When HfCp2Cl2 adsorbed on Si(100)-(2×1), with one Cl on each dimer atom (molecularly adsorbed at 0.85 per nm²) is calculated with r²SCAN+rVV10, the smallest interatomic distance between non-bonded adsorbate Hf and surface Cl atoms is 4.20 Å, the largest change in Hf-C bond length on adsorption is 0.023 Å, the largest change in Hf-Cl bond length on adsorption is 0.012 Å and the largest change in C-C bond length on adsorption is -0.011 Å.

We ran r²SCAN+rVV10 on Hf(NEtMe)4 adsorbed on Si0.5Ge0.5(100)-(2×1), with one Cl on each dimer atom (coverage 0.41 per nm², intact) (remark: the gap nearly closes, so it's sensitive to the cell and method; one random arrangement of the alloy) and found that its smallest interatomic distance between non-bonded adsorbate Hf and surface Cl atoms is 4.20 Å, its largest change in Hf-N bond length on adsorption is -0.015 Å and its largest change in C-H bond length on adsorption is 0.011 Å.